Simulation summary

With r²SCAN+U, we obtain for Cu₅FeO₈ (space group F4̄3m) an electrons per atom (filled shells, Cu 3d) of 9.1, a band centre from the valence band top (filled shells, Cu 3d) of -4.31 eV, an electrons per atom (filled shells, Fe 3d) of 5.7, a band centre from the valence band top (filled shells, Fe 3d) of -6.07 eV, an electrons per atom (filled shells, O 2p) of 5.1 and a band centre from the valence band top (filled shells, O 2p) of -3.71 eV.
With r²SCAN, we obtain for Cu3Ag2Al8 (space group Cmmm) an electrons per atom (filled shells, Cu 3d) of 9.7, a band centre from the Fermi level (filled shells, Cu 3d) of -4.39 eV, an electrons per atom (filled shells, Ag 4d) of 9.7, a band centre from the Fermi level (filled shells, Ag 4d) of -6.74 eV, an electrons per atom (filled shells, Al 3p) of 2.3 and a band centre from the Fermi level (filled shells, Al 3p) of -3.92 eV.
With r²SCAN+U, we obtain for LiNpO₃Rb (space group Cmcm) an electrons per atom (filled shells, O 2p) of 4.9 and a band centre from the valence band top (filled shells, O 2p) of -3.20 eV.
Calculations on GdNiBC (space group P4/nmm) with r²SCAN yield an electrons per atom (filled shells, Gd 5d) of 1.9, an electrons per atom (filled shells, Gd 4f) of 7.0, a band centre from the Fermi level (filled shells, Gd 4f) of -4.30 eV, an electrons per atom (filled shells, Ni 3d) of 8.8, a band centre from the Fermi level (filled shells, Ni 3d) of -2.27 eV and an electrons per atom (filled shells, B 2p) of 2.6.
With r²SCAN, we obtain for AuHfNiRh (space group Pmmm) an electrons per atom (filled shells, Hf 5d) of 3.0, a band centre from the Fermi level (filled shells, Hf 5d) of -4.00 eV, an electrons per atom (filled shells, Ni 3d) of 8.9, a band centre from the Fermi level (filled shells, Ni 3d) of -2.20 eV, an electrons per atom (filled shells, Rh 4d) of 8.4 and a band centre from the Fermi level (filled shells, Rh 4d) of -3.33 eV.
Calculations on Mg2Ag5Au (space group Pbam) with r²SCAN yield an electrons per atom (filled shells, Ag 4d) of 9.9, a band centre from the Fermi level (filled shells, Ag 4d) of -5.09 eV, an electrons per atom (filled shells, Au 5d) of 9.8 and a band centre from the Fermi level (filled shells, Au 5d) of -4.83 eV.
With r²SCAN, we obtain for GaPd₄Si₃Y₂ (space group P4̄m2) an electrons per atom (filled shells, Y 4d) of 2.0, a band centre from the Fermi level (filled shells, Y 4d) of -2.52 eV, an electrons per atom (filled shells, Pd 4d) of 9.2, a band centre from the Fermi level (filled shells, Pd 4d) of -4.09 eV, an electrons per atom (filled shells, Ga 4s) of 1.1 and a band centre from the Fermi level (filled shells, Ga 4s) of -7.07 eV.
Calculations on FrO₈P₂Sb (space group P3̄) with r²SCAN yield an electrons per atom (filled shells, O 2p) of 5.1 and a band centre from the valence band top (filled shells, O 2p) of -2.78 eV.
With r²SCAN+rVV10, we obtain for BrF₂SnTl (space group P2₁/m) an electrons per atom (filled shells, Sn 5p) of 1.0, a band centre from the valence band top (filled shells, Sn 5p) of -3.48 eV, an electrons per atom (filled shells, Br 4p) of 5.4, a band centre from the valence band top (filled shells, Br 4p) of -1.59 eV, an electrons per atom (filled shells, F 2p) of 5.6 and a band centre from the valence band top (filled shells, F 2p) of -4.54 eV.
With r²SCAN, we obtain for Pd2Pt3Ga (space group C2/m) an electrons per atom (filled shells, Ga 4p) of 2.1 and a band centre from the Fermi level (filled shells, Ga 4p) of -5.14 eV.
Calculations on AcInLi₂S₄ (space group I4̄2m) with r²SCAN yield an electrons per atom (filled shells, S 3p) of 4.9 and a band centre from the valence band top (filled shells, S 3p) of -1.78 eV.
With r²SCAN, we obtain for Cu₂Pd₄Ti₃ (space group C2/c) an electrons per atom (filled shells, Ti 3d) of 2.8, a band centre from the Fermi level (filled shells, Ti 3d) of -2.35 eV, an electrons per atom (filled shells, Pd 4d) of 9.2, a band centre from the Fermi level (filled shells, Pd 4d) of -3.86 eV, an electrons per atom (filled shells, Cu 3d) of 9.7 and a band centre from the Fermi level (filled shells, Cu 3d) of -3.42 eV.